The neutral v_{Sb} defect (5-fold site) in tetragonal SnCu4Ba2Sb3 (space group P-4m2, tetragonal) (periodic cell with 30 atoms) was studied in r2SCAN meta-GGA, where its density of states within about 0.4 eV of the Fermi energy equals 0.360 states/eV per atom.